Computed values

Formula	Case	Method	Remark	Initial-state In 1s core-level binding energy shift relative to the In average in the defect-free film [eV]	Initial-state indium 1s core-electron binding energy minus that of the same atom without the defect [eV]
reduced-density amorphous InGaZnO4 (ρ = 5.53 g cm⁻³)	In atom (bonded to 6 O; 2.90 Å from the defect) at interstitial H (charge +1; as a hydroxyl; nearest metals Ga at 2.3 Å, In at 2.8 Å, In at 2.9 Å, In at 3.2 Å and In at 3.3 Å)	r²SCAN	not checked against measurements; a learned potential made the glass; without the cell's charged background, about 0.2 eV higher per unit of positive charge; with the core hole its sign may differ	-0.13	0.11